1. monoclinic MoZrSe2Te2 (Pm, no. 6): r2SCAN+rVV10 average volume per atom 25.0 Å³/atom
2. trigonal NiCo2Si6 (10-10) (P-3m1, no. 164), 13.2 Å film: DFT-PBEsol (remark: doubtful: it includes the strain energy of another functional's geometry) specific surface energy 2.12 J/m^2
3. fluorite-type PtGa2 (Fm-3m), Co substituting for Pt, 1 in 8: DFT (LDA) (remark: doubtful) N(E) within ~0.4 eV of EF 0.462 states/eV per atom
4. orthorhombic lithium chromate(V) (Pmn21, no. 31), substitutional fluorine impurity at the oxygen site (site 2 of 3), 6.25% F: r2SCANh computed largest spacing between adjacent energy levels near the Fermi level 1.646 eV, computed gap between the highest occupied and lowest unoccupied levels 1.445 eV, highest spin moment of any atom 1.835 μB